Task: estimate the RPBE//r2SCAN+rVV10 result for the reaction Cl(g) + H* → HCl(g) (abstraction by a radical) at a surface Si atom on H-covered Si(111) (1.15 nm² cell) (remark: r2SCAN+rVV10 missed its lab check on barriers; a lower path may exist; a state is metallic, and so sensitive to the k-mesh; other bonds change too).
Answer: E(TS) − E(separated reactants) -0.60 eV and reverse barrier from the adsorbed products 0.56 eV

Q: What does PBE0-D3(BJ) on r2SCAN+rVV10 geometries give for the reaction Ti-O + HCl → Ti-Cl + H-O of one molecule with one Ti-O bond in non-crystalline TiO2 (for one 1.92 Å Ti–O bond chosen for its low-energy transition state, attacked Ti coordinated by 5 O, leaving O by 3 Ti, Ti–O–Ti angles 101° and 131° to that bond) (remark: barely checked against measurements; a learned potential made the glass; probably about 0.2 eV too low, to judge by coupled cluster on molecules; the search is unsure in glasses with a metal; the attacked bond doesn't fully break)?
A: The energy of the activated complex relative to the free gas and the bare glass is 0.30 eV.

Task: estimate the r2SCAN on r2SCAN+rVV10 geometries result for the reaction Si-O + NH3 → Si-NH2 + H-O of one molecule with one Si-O bond in amorphous ZrSiO4 (at one 1.64 Å bond picked for a low transition state, with the attacked Si bonded to 4 O, and the leaving O to 1 Si and 2 Zr at angles of 100° and 137° to the bond) (remark: barely checked against measurements; a learned potential made the glass; other bonds change too; probably about 0.2 eV too low, to judge by coupled cluster on molecules; the search is unsure in glasses with a metal).
Answer: energy of the activated complex relative to the free gas and the bare glass 0.46 eV

Task: estimate the rev-vdW-DF2 on r2SCAN+rVV10 geometries result for the reaction Si-O + HBr → Si-Br + H-O of one molecule with one Si-O bond in amorphous Si4O5N2 (at one 1.64 Å bond picked as typical, with the attacked Si bonded to 3 O and 1 N, and the leaving O to 2 Si at an angle of 117° to the bond) (remark: barely checked against measurements; a learned potential made the glass; probably about 0.2 eV too low, to judge by coupled cluster on molecules).
Answer: energy of the activated complex relative to the free gas and the bare glass 2.39 eV and activation energy E_a from the lowest-energy pre-reaction state at the bond 0.96 eV

Task: estimate the RPBE//r2SCAN+rVV10 result for the reaction O-H* + GeF4 → O-GeF3* + HF (first ligand exchange) on hydroxylated monoclinic HfO2(-111), with 2.3 terminal OH and 2.3 bridging OH per nm² (1.31 nm² cell) (remark: r2SCAN+rVV10 missed its lab check on barriers).
Answer: E(TS) − E(separated reactants) -0.26 eV and reverse barrier from the adsorbed products 0.57 eV

Task: estimate the r2SCAN on r2SCAN+rVV10 geometries result for the reaction Si-Si + CH3OH → Si-OCH3 + H-Si of one molecule with one Si-Si bond in hydrogenated amorphous silicon carbide (SiC:H) with 42% H (modelled as Si40C44H60) (lowest found in a search over such bonds) (remark: barely checked against measurements; the glass is a bond-switching model; probably about 0.2 eV too low, to judge by coupled cluster on molecules).
Answer: energy of the activated complex relative to the free gas and the bare glass 1.58 eV

Task: estimate the r2SCAN on r2SCAN+rVV10 geometries result for the reaction Ge-S + H2S → Ge-SH + H-S of one molecule with one Ge-S bond in non-crystalline GeS2 (local geometry of one site selected for a low transition state: Ge–S 2.15 Å, Ge–S–Ge 105°, 3 S nearest neighbours at the attacked Ge, 2 Ge at the leaving S) (remark: barely checked against measurements; a learned potential made the glass; probably about 0.2 eV too low, to judge by coupled cluster on molecules; the attacked bond doesn't fully break).
Answer: energy of the activated complex relative to the free gas and the bare glass 0.01 eV and activation energy E_a from the lowest-energy pre-reaction state at the bond 0.82 eV

Q: What does r2SCAN on r2SCAN+rVV10 geometries give for the reaction Si-C + CH3OH → Si-OCH3 + H-C of one molecule with one Si-C bond in amorphous organosilicate dielectric (SiCOH) with a CH2 bridge fraction of 0.25 (model composition Si32C16O48H32) (minimum from a search over such bonds) (remark: barely checked against measurements; the glass is a bond-switching model; probably about 0.2 eV too low, to judge by coupled cluster on molecules)?
A: The energy of the activated complex relative to the free gas and the bare glass is 1.57 eV.